Simulation summary

compound  space group  system  method  result
GeSi$_{11}$  Pmm2, #25  uniaxial strain ∥ [010]: +3%  PBEsol  E$_{strained}$ − E$_{unstrained}$ 8.579 meV/atom; stress along the uniaxial loading direction (positive for tension) 4.405 GPa
M-type LuTaO4  C2/c  -0.5% biaxial strain in the (010) plane  CHGNet 0.3.0 (machine-learned potential)  E$_{strained}$ − E$_{unstrained}$ 0.594 meV/atom; direction-averaged in-plane stress σ$_{ip}$ (positive for tension) -1.615 GPa
HgAs$_2$O$_6$  P-31m, #162  under biaxial strain of +0.75% in the (0001) plane  PBEsol  E$_{strained}$ − E$_{unstrained}$ 1.340 meV/atom; direction-averaged in-plane stress σ$_{ip}$ (positive for tension) 2.708 GPa
SnSi$_2$O$_6$  C2, #5  uniaxial strain ∥ [100]: -1.5%  PBE  E$_{strained}$ − E$_{unstrained}$ 0.579 meV/atom; stress along the uniaxial loading direction (positive for tension) -0.632 GPa
GeSiO4  Cmmm  -2% biaxial strain in the (100) plane  rigid-ion Morse (force field)  E$_{strained}$ − E$_{unstrained}$ 13.29 meV/atom; direction-averaged in-plane stress σ$_{ip}$ (positive for tension) -12.40 GPa
wurtzite zinc selenide  -  uniaxial strain ∥ [0001]: +1%  PBEsol  E$_{strained}$ − E$_{unstrained}$ 0.596 meV/atom; stress along the uniaxial loading direction (positive for tension) 1.095 GPa
CaPb2Zr3O9  P4mm  -0.5% biaxial strain in the (001) plane  PET-MAD-S 1.6 (machine-learned potential)  E$_{strained}$ − E$_{unstrained}$ 0.503 meV/atom; direction-averaged in-plane stress σ$_{ip}$ (positive for tension) -1.106 GPa
Nd2O3  P-3m1  +1.5% biaxial strain in the (0001) plane, other dimensions held  PET-OMat-S (machine-learned potential)  E$_{strained}$ − E$_{unstrained}$ 7.010 meV/atom; direction-averaged in-plane stress σ$_{ip}$ (positive for tension) 4.633 GPa
ordered Zr$_{0.25}$Ti$_{0.75}$O$_2$  P2/m, #10  (010) in-plane biaxial strain of -3%, no out-of-plane cell relaxation  rigid-ion Morse (force field)  E$_{strained}$ − E$_{unstrained}$ 37.02 meV/atom; direction-averaged in-plane stress σ$_{ip}$ (positive for tension) -19.32 GPa
In3PAs2  I-4m2  +3% biaxial strain in the (001) plane  SevenNet-l3i5 (machine-learned potential)  E$_{strained}$ − E$_{unstrained}$ 11.65 meV/atom; direction-averaged in-plane stress σ$_{ip}$ (positive for tension) 2.134 GPa
fcc copper  -  uniaxial strain ∥ [111]: +1.6%  GFN1-xTB (tight binding)  E$_{strained}$ − E$_{unstrained}$ 0.268 meV/atom; stress along the uniaxial loading direction (positive for tension) 0.675 GPa
antifluorite sodium selenide  -  uniaxial strain ∥ [001]: -1%  MACE-MPA-0 (machine-learned potential)  E$_{strained}$ − E$_{unstrained}$ 0.337 meV/atom; stress along the uniaxial loading direction (positive for tension) -0.401 GPa